Computed values

## Si5O(PO4)6 (silicon oxide phosphate) (R-3, rhombohedral), hole transport
r2SCAN with spin–orbit coupling results
remark: The holes are so heavy that they may hop rather than move in bands, which the calculation assumes
Seebeck coefficient at 900 K (doping 1e+18 per cm³): 807 μV/K
Seebeck coefficient at 900 K (doping 1e+19 per cm³): 608 μV/K
Seebeck coefficient at 900 K (doping 1e+20 per cm³): 410 μV/K
Seebeck coefficient at 900 K (doping 1e+21 per cm³): 209 μV/K

## MoCa3N4 (Pmn21, orthorhombic)
DFT (r2SCAN) results
spontaneous polarisation: 65.3 μC/cm²
switching barrier upper bound: 135 meV/atom
polar well depth upper bound: 135 meV/atom
ideal switching field upper bound: 36.0 MV/cm
non-polar reference's energy above the crystal: 135 meV/atom

## Ag5AsSe4 (P1, triclinic), hole transport
r2SCAN with spin–orbit coupling results
remark: The undoped crystal's own electrons and holes change the coefficient by 10 μV/K or more up to 10¹⁸ per cm³ at 900 K, and the second set's often at heavier doping and lower temperature too. Those values hang on the gap, and on giving electrons and holes the same relaxation time. r2SCAN usually makes a gap too narrow. HSE06 gives these bands a gap of 1.52 eV
Seebeck coefficient at 600 K (doping 1e+18 per cm³): 628 μV/K
Seebeck coefficient at 600 K (doping 1e+19 per cm³): 430 μV/K
Seebeck coefficient at 600 K (doping 1e+20 per cm³): 237 μV/K
Seebeck coefficient at 600 K (doping 1e+21 per cm³): 74 μV/K

## ZnCl2 (I-42d), at 300 K
r2SCAN+rVV10 results
lattice thermal conductivity within one 100 nm grain (a): 0.80 W/(m K)
lattice thermal conductivity within one 100 nm grain (b): 0.80 W/(m K)
lattice thermal conductivity within one 100 nm grain (c): 1.4 W/(m K)

## Ga4Ca3O9 (Cmm2, orthorhombic), hole transport
HSE06 with spin–orbit coupling results
remark: The holes are so heavy that they may hop rather than move in bands, which the calculation assumes
highest power factor over relaxation time (300 K): 3.4 ×10¹⁰ W/(m K² s)
highest power factor over relaxation time (600 K): 3.4 ×10¹⁰ W/(m K² s)
highest power factor over relaxation time (900 K): 4.0 ×10¹⁰ W/(m K² s)

## YIn(PO4)2 (I-4m2), at 600 K
DFT (r2SCAN) results
frequency below which heat is carried in 100 nm grains (50%): 92 cm-1
frequency below which heat is carried in 100 nm grains (90%): 347 cm-1

## ScCuAgF6 (C2/c, monoclinic), T = 300 K
DFT (r2SCAN) results
median free path (heat carriers): 3.1 nm
median speed (heat carriers): 1.5 km/s
median lifetime (heat carriers): 2.1 ps

## Al3LaO6 (C2/c, monoclinic)
DFT (r2SCAN) results
static permittivity: 10.7